Computed values

MnRuCo2Pb2 [P-3m1, no. 164] by PET-OMat-S (machine-learned potential) -> mean atomic volume 15.9 Å³/atom